Computed values

Crystal, Symmetry, Functional, Remark, Result, experimental value
hexagonal HfB2, -, PET-OMat-S (machine-learned potential), -, stiffness matrix element C44 254.9 GPa; Poisson's ratio from the Hill-averaged bulk and shear moduli 0.127; longitudinal sound speed in the polycrystalline material 7.063 km s⁻¹; transverse elastic wave velocity in the polycrystal 4.616 km s⁻¹; Debye temperature from elastic wave velocities 700.2 K, "Poisson's ratio = 0.12 (AlB2 type), Debye temperature = 550 K"
Zr4FeCo, I422, DFT-HSE06, doubtful: it includes the strain energy of another functional's geometry, enthalpy of formation 0.12 eV atom⁻¹, -